Simulation summary

formula & space group & case & method & result \\
\hline
Ge & Fd-3m & recoiling Ge atom, bonded to 4 Ge, 144-atom cell at 0 K, kicked along [-0.04 -0.73 1], 35° from pointing at a bonded neighbour, on a line that passes 0.6 Å from the Ge atom 4.0 Å ahead & r2SCAN molecular dynamics & maximum kinetic energy of any atom other than the PKA at a recoil energy of 20.6 eV 4.6 eV; maximum kinetic energy of any atom other than the PKA at a recoil energy of 24.8 eV 5.2 eV; maximum kinetic energy of any atom other than the PKA at a recoil energy of 29.7 eV 5.7 eV; maximum kinetic energy of any atom other than the PKA at a recoil energy of 35.7 eV 7.0 eV; maximum kinetic energy of any atom other than the PKA at a recoil energy of 42.8 eV 10.4 eV; maximum kinetic energy of any atom other than the PKA at a recoil energy of 46.9 eV 12.6 eV \\
Al$_{2}$O$_{3}$ & - & Al recoil, α-Al2O3 structure type, 6 coordinating O atoms, supercell of 190 atoms at 0 K, momentum imparted along [1 -0.81 -0.19 -0.49], 39° from the vector to a coordinating atom, Al atom 3.1 Å ahead lying 0.7 Å off the recoil line & r2SCAN molecular dynamics & maximum kinetic energy of any atom other than the PKA at a recoil energy of 35.7 eV 5.7 eV; maximum kinetic energy of any atom other than the PKA at a recoil energy of 42.8 eV 7.1 eV; maximum kinetic energy of any atom other than the PKA at a recoil energy of 51.4 eV 8.9 eV; maximum kinetic energy of any atom other than the PKA at a recoil energy of 56.3 eV 9.9 eV; maximum kinetic energy of any atom other than the PKA at a recoil energy of 61.6 eV 10.9 eV \\
Si & Fd$\bar{3}$m, #227 & Si recoil, [0.29 0 -1] recoil in a 144-atom cell at 0 K, 4-fold Si coordination, launched 44° from the vector to a bonded neighbour, initial line of flight passing 1.4 Å from the Si atom 4.3 Å ahead & r2SCAN molecular dynamics & maximum kinetic energy of any atom other than the PKA at a recoil energy of 22.6 eV 5.9 eV; maximum kinetic energy of any atom other than the PKA at a recoil energy of 24.8 eV 6.7 eV \\
HfO2 & - & recoiling O atom, monoclinic baddeleyite structure, axes a < b < c, β = 99°, bonded to 4 Hf, 192-atom cell at 0 K, kicked along [1 0.07 0.37], 61° from pointing at a bonded neighbour, on a line that passes 0.9 Å from the O atom 2.8 Å ahead & r2SCAN molecular dynamics & maximum kinetic energy of any atom other than the PKA at a recoil energy of 29.7 eV 3.8 eV \\
Si$_{3}$N$_{4}$ & - & N recoil, beta-Si$_{3}$N$_{4}$, struck atom on a threefold rotation axis, 3 bonds to Si, simulation box of 182 atoms at 0 K, momentum transferred at approx. 3° to [$\bar{1}$010], 50° from the vector to a bonded atom, Si atom 1.1 Å ahead and 1.3 Å off the recoil line & r2SCAN molecular dynamics & maximum kinetic energy of any atom other than the PKA at a recoil energy of 11.9 eV 1.4 eV; maximum kinetic energy of any atom other than the PKA at a recoil energy of 13.1 eV 2.0 eV; maximum kinetic energy of any atom other than the PKA at a recoil energy of 14.3 eV 0.9 eV; maximum kinetic energy of any atom other than the PKA at a recoil energy of 17.2 eV 3.1 eV; maximum kinetic energy of any atom other than the PKA at a recoil energy of 20.6 eV 5.5 eV; maximum kinetic energy of any atom other than the PKA at a recoil energy of 22.6 eV 6.4 eV \\
GaAs & F$\bar{4}$3m, #216 & As recoil, PKA bonded to 4 Ga, 144-atom supercell, T = 0 K, recoil about 3° off [110] and 33° from the direction to a bonded neighbor, impact parameter 0.2 Å with the As atom 4.0 Å ahead & r2SCAN molecular dynamics & maximum kinetic energy of any atom other than the PKA at a recoil energy of 20.6 eV 5.1 eV; maximum kinetic energy of any atom other than the PKA at a recoil energy of 24.8 eV 5.8 eV; maximum kinetic energy of any atom other than the PKA at a recoil energy of 27.1 eV 6.1 eV; maximum kinetic energy of any atom other than the PKA at a recoil energy of 29.7 eV 6.5 eV \\